DFT results

Within r2SCAN, a (1 2 1)-oriented tetragonal Sc2In8O11 surface (space group I4/m, #87) is found to have an ionisation energy of 5.37 eV. Within r²SCAN+U, a (1 0 0)-oriented orthorhombic FeNbO4 surface (space group Pbcn, #60) is found to have an ionisation energy of 7.89 eV. a (1 1 -3)-oriented monoclinic Sr3WO6 surface (space group P21/c, #14) was studied in r2SCAN, where its ionisation energy equals 5.24 eV. The (100) surface of ScGaTi2Ta2O12 (space group Cmm2) was studied in r2SCAN, where its ionisation energy equals 7.78 eV. Within r2SCAN, a (0 1 0)-oriented orthorhombic InAlF4 surface (space group Imma, #74) is found to have an ionisation energy of 4.01 eV. a (1 0 3)-oriented tetragonal TaNb2B3O12 surface (space group I41/amd, #141) was studied in r2SCAN, where its ionisation energy equals 7.46 eV. a (11-20)-oriented trigonal KGaAl2SnP4 surface (space group P3m1, #156) was studied in r²SCAN+rVV10, where its ionisation energy equals 4.09 eV. a (10-10)-oriented rhombohedral SiO2 surface (space group R32, #155) was studied in r2SCAN, where its ionisation energy equals 7.58 eV. When SiO2 (amorphous) is measured, the ionisation energy is 9.4 eV. Within r2SCAN, the (100) surface of MoO3 (space group I23) is found to have an ionisation energy of 7.83 eV. When MoO3 (Pnma) is measured, the ionisation energy is 9.5 eV. Within r2SCAN, the (110) surface of ZnTiN2 (space group Pna21) is found to have an ionisation energy of 4.89 eV. The (11-28) surface of Ca3SbBO3 (space group P63/mmc) was studied in r2SCAN, where its ionisation energy equals 3.67 eV. Within r2SCAN, a (1 0 2)-oriented tetragonal CdBeS2 surface (space group I-42d, #122) is found to have an ionisation energy of 6.50 eV. Within r²SCAN+rVV10, a (1 0 2)-oriented tetragonal AlSb surface (space group P-421m, #113) is found to have an ionisation energy of 5.10 eV. In experiments on AlSb (phase not stated), the ionisation energy is 5.22 eV (photothreshold). The (310) surface of YCoWO6 (space group Pna21) (no spin) was studied in r²SCAN+rVV10, where its ionisation energy equals 5.86 eV. a (1 1 0)-oriented cubic BeTe surface (space group F-43m, #216) was studied in r2SCAN, where its ionisation energy equals 5.49 eV. Within r2SCAN, the (121) surface of LaCrO3 (space group Pnma) is found to have an ionisation energy of 4.86 eV.